Ga2AlN2P (Imm2) by HSE06 => theoretical smallest valence-to-conduction band gap at the same k-point 1.158 eV
In4NP3, (11-20) film, about 10 Å thick, with As for the outermost P by HISS => theoretical smallest valence-to-conduction band gap at the same k-point 1.553 eV